Calculated properties

formula	space group	theory	magnetic moment per atom [μ_B/atom]
SrMg6Ga2	C2/m	DFT-r2SCAN	0.00
ordered CdSn0.5Ge0.5P2	I-4	r²SCAN+rVV10	0.00